Simulation summary

Within HSE06 hybrid DFT, a (001)-oriented surface of Mo8O23 (P2/c, #13) (terminated by half a plane of O over MoO, half a plane of O and 2 O, from the bulk band edges) is found to have an ionization potential of 6.90 eV.